First-principles data

According to SCAN, a B atom occupying a C lattice site (next to 3 Si and 1 Ti) in TiSiC₂ in P3m1, no. 156 (with 25% boron) has a calculated highest occupied to lowest unoccupied eigenvalue gap of 0.000 eV.
According to rev-vdW-DF2, P substituting for Se (site 6 of 7) in Sn5S3Se7 in P3m1 (14.3% P) has a calculated highest occupied to lowest unoccupied eigenvalue gap of 0.000 eV.
At the LAK level, a neutral Nb-on-P antisite (next to 2 Nb and 4 Ta) in TaNbP₂ in Imm2, no. 44 (36-site supercell) shows a calculated highest occupied to lowest unoccupied eigenvalue gap of 0.000 eV.
At the HSE06 level, a P atom occupying an O lattice site in a sheet of H₂CdO₂ (with 25% phosphorus) (remark: doubtful: the step to a band edge, which was taken from another method's bands, may not hold here) shows a calculated highest occupied to lowest unoccupied eigenvalue gap of 0.000 eV.
According to WC, BiSi₁₅ in P1, no. 1 (pair arrangement: intermediate) has a calculated highest occupied to lowest unoccupied eigenvalue gap of 0.000 eV.
According to SCAN, P substituting for O (site 4 of 4) in Sn3GeO8 in Pmmm (1 in 16) has a calculated highest occupied to lowest unoccupied eigenvalue gap of 0.168 eV.
According to LDA, a Cl atom occupying a S lattice site (site 3 of 3) in titanium trisulfide (TiS₃) in P2₁/m, no. 11 (+0.75% equibiaxial strain parallel to (001), Cl doping level 8.33%) has a calculated highest occupied to lowest unoccupied eigenvalue gap of 0.000 eV.
According to GFN1-xTB (tight binding), a Cl atom occupying a Se lattice site in Mo₂S₃Se in P3m1, no. 156 (1/4 substitution) has a calculated highest occupied to lowest unoccupied eigenvalue gap of 0.000 eV.
At the TPSS level, a sheet of C shows a calculated highest occupied to lowest unoccupied eigenvalue gap of 0.000 eV.
At the PBE0 level, the neutral Hf vacancy in hafnium titanate (HfTiO₄) in P2₁2₁2, no. 18 (24-site supercell) shows a calculated highest occupied to lowest unoccupied eigenvalue gap of 2.586 eV, a cell spin magnetic moment of 4 μB and a highest spin moment of any atom of 0.698 μB.
At the PBE0@PBE level, a neutral Sn-on-Mg antisite in Mg₄SnSiO₈ in F-43m, no. 216 (28-site supercell) shows a calculated highest occupied to lowest unoccupied eigenvalue gap of 2.405 eV.
According to SCAN, Al₈As₂PN₅ in P1, no. 1 (near configuration) has a calculated highest occupied to lowest unoccupied eigenvalue gap of 0.000 eV.
At the PBEsol level, a neutral Si-on-C antisite (site 3 of 6) in PbSi₅C₆ in Pm, no. 6 (24-site supercell) shows a calculated highest occupied to lowest unoccupied eigenvalue gap of 0.000 eV.
At the LDA level, a neutral O vacancy (3-fold site) in grattarolaite (Fe3PO7) in R3m (33-atom cell) (remark: not the ground state) shows a calculated highest occupied to lowest unoccupied eigenvalue gap of 0.000 eV.
At the LDA level, the neutral Se vacancy (site 4 of 4) in MoSSe in P3m1, no. 156 (36-site supercell) shows a calculated highest occupied to lowest unoccupied eigenvalue gap of 0.000 eV.
At the PBE level, a neutral H interstitial in Sc2Ni2SnTe in R3m (24-atom cell) shows a calculated highest occupied to lowest unoccupied eigenvalue gap of 0.000 eV.